DFT results

| Compound | Symmetry | System | Theory | Result |
|---|---|---|---|---|
| KCuThS3 | Cmcm | - | r2SCAN | Cu–S nearest-neighbor distance 2.31 Å; Th–S nearest-neighbor distance 2.79 Å; K–S nearest-neighbor distance 3.23 Å |
| trigonal CaMn$_{2}$Sb$_{2}$ | P$\bar{3}$m1, #164 | at 300 K | r2SCAN+rVV10 | lattice contribution to the thermal conductivity parallel to a 6.0 W/m·K; κ$_{lat}$ (b axis) 6.0 W/m·K; κ$_{L}$ along c 5.4 W/m·K |